DFT results

We ran r2SCAN+rVV10 on Ta(NMe2)5 adsorbed on fluorinated wurtzite ZnO(10-10), with 11.9 F per nm² (adsorbed without dissociation, 0.50/nm²) (remark: the gap nearly closes, so it's sensitive to the cell and method; the surface is metastable, as it has a lower form; a bond of the surface opens) and found that its adsorption-induced deformation energy of the surface is 1.33 eV, its adsorbate contribution to the deformation energy is 1.11 eV, its interaction energy of the deformed adsorbate and surface is -4.67 eV and its non-local dispersion part of the adsorption energy is -0.84 eV.

When NO on the (101) surface of α-cristobalite SiO2 carrying 4.9 F atoms per nm² (adsorbed without dissociation, 0.61/nm²) is calculated with r2SCAN+rVV10, the adsorption-induced deformation energy of the surface is 0.01 eV, the adsorbate contribution to the deformation energy is 0.00 eV, the interaction energy of the deformed adsorbate and surface is -0.19 eV, the non-local dispersion part of the adsorption energy is -0.09 eV, the adsorption ΔZPE is 0.02 eV and the highest harmonic wavenumber of the adsorbate is 1964 1/cm.

When CoCp2 adsorbed on Si(111), with one Cl on each top Si atom (adsorbed without dissociation, 0.87/nm²) is calculated with r2SCAN+rVV10 (remark: the gap nearly closes, so it's sensitive to the cell and method), the adsorption-induced deformation energy of the surface is 0.04 eV, the adsorbate contribution to the deformation energy is 0.06 eV, the interaction energy of the deformed adsorbate and surface is -0.92 eV and the non-local dispersion part of the adsorption energy is -0.36 eV.

We ran r2SCAN+rVV10 on acetic acid adsorbed on zinc-blende ZnS(110), with one H2S for each top Zn, a third of them split into SH and H (coverage 0.82 per nm², intact) and found that its adsorption-induced deformation energy of the surface is 0.14 eV, its adsorbate contribution to the deformation energy is 0.06 eV, its interaction energy of the deformed adsorbate and surface is -0.91 eV and its non-local dispersion part of the adsorption energy is -0.20 eV.

We ran r2SCAN+rVV10 on C2H6 on an otherwise clean Al(111) surface (adsorbed without dissociation, 0.91/nm²) and found that its adsorption-induced deformation energy of the surface is 0.00 eV, its adsorbate contribution to the deformation energy is 0.00 eV, its interaction energy of the deformed adsorbate and surface is -0.18 eV and its non-local dispersion part of the adsorption energy is -0.12 eV.

We ran r2SCAN+rVV10 on CF2 on fluorinated tetragonal (anatase) TiO2(001) with terminal F at 4.7 nm⁻² (adsorbed without dissociation, 0.78/nm²) (remark: distant slab atoms move, so it may depend on the cell's size; the real surface's reconstruction is left out; at best metastable, as a reacted form is lower in r2SCAN+rVV10) and found that its adsorption-induced deformation energy of the surface is 1.69 eV, its adsorbate contribution to the deformation energy is 0.12 eV, its interaction energy of the deformed adsorbate and surface is -3.12 eV, its non-local dispersion part of the adsorption energy is -0.24 eV, its adsorption ΔZPE is 0.11 eV and its highest harmonic wavenumber of the adsorbate is 1148 1/cm.

We ran r2SCAN+rVV10 on BCl3 adsorbed on Cu(100), with half a layer of Cl in fourfold hollows (c(2×2)) (coverage 0.99 per nm², intact) and found that its adsorption-induced deformation energy of the surface is 0.00 eV, its adsorbate contribution to the deformation energy is 0.00 eV, its interaction energy of the deformed adsorbate and surface is -0.33 eV, its non-local dispersion part of the adsorption energy is -0.25 eV, its adsorption ΔZPE is 0.01 eV and its highest harmonic wavenumber of the adsorbate is 944 1/cm.

We ran r2SCAN+rVV10 on SiH3(NMe2) adsorbed on hydroxylated MgO(111), with 13.1 bridging OH per nm² (coverage 1.09 per nm², intact) and found that its adsorption-induced deformation energy of the surface is 0.01 eV, its adsorbate contribution to the deformation energy is 0.00 eV, its interaction energy of the deformed adsorbate and surface is -0.47 eV and its non-local dispersion part of the adsorption energy is -0.28 eV.

We ran r2SCAN+rVV10 on CF2 adsorbed on AlN(10-10) carrying a single NH2 on every top-layer Al and a single H on every top-layer N (adsorbed without dissociation, 1.08/nm²) (remark: at best metastable, as a reacted form is lower in r2SCAN+rVV10) and found that its adsorption-induced deformation energy of the surface is 0.77 eV, its adsorbate contribution to the deformation energy is 0.41 eV, its interaction energy of the deformed adsorbate and surface is -2.38 eV, its non-local dispersion part of the adsorption energy is -0.19 eV, its adsorption ΔZPE is 0.08 eV and its highest harmonic wavenumber of the adsorbate is 1037 1/cm.

We ran r2SCAN+rVV10 on SiH2(NEt2)2 adsorbed on a free monolayer of WSe2 (coverage 0.66 per nm², intact) and found that its adsorption-induced deformation energy of the surface is 0.00 eV, its adsorbate contribution to the deformation energy is 0.01 eV, its interaction energy of the deformed adsorbate and surface is -0.67 eV and its non-local dispersion part of the adsorption energy is -0.54 eV.

When CHF3 on amorphous HfO2 with fluorine at 6.7 per nm² (adsorbed without dissociation, 0.84/nm²) is calculated with r2SCAN+rVV10 (remark: one small patch, and a learned potential made the glass; the surface is metastable, as it has a lower form), the adsorption-induced deformation energy of the surface is 0.06 eV, the adsorbate contribution to the deformation energy is 0.04 eV, the interaction energy of the deformed adsorbate and surface is -0.79 eV, the non-local dispersion part of the adsorption energy is -0.27 eV, the adsorption ΔZPE is 0.03 eV and the highest harmonic wavenumber of the adsorbate is 3169 1/cm.

When aniline adsorbed on Ge(110), with one H on each top Ge atom (adsorbed without dissociation, 0.74/nm²) is calculated with r2SCAN+rVV10, the adsorption-induced deformation energy of the surface is 0.01 eV, the adsorbate contribution to the deformation energy is 0.00 eV, the interaction energy of the deformed adsorbate and surface is -0.50 eV and the non-local dispersion part of the adsorption energy is -0.30 eV.